First-principles data

DFT-r2SCAN predicts that FrCdI2Cl in P4/mmm (remark: doubtful: the cell and its end members may not have kept one structure) has an enthalpy of mixing ΔH_mix from the Pm-3m end members FrCdCl3 and FrCdI3 of 22.81 meV/atom.